rutile germanium dioxide in P4$_2$/mnm, $\mathrm{Mo_{Ge}}$, charge +1, spin 1/2, about D2h symmetry, nucleus: Ge with 6 O at 1.87 to 1.94 Å, 3.47 Å from the atom with the most spin, mean of 4 alike; DD-PBE0 on HSE06 geometries; e²qQ/h of ⁷³Ge: 18.6 MHz; local spin population from Voronoi analysis: 0.005 electrons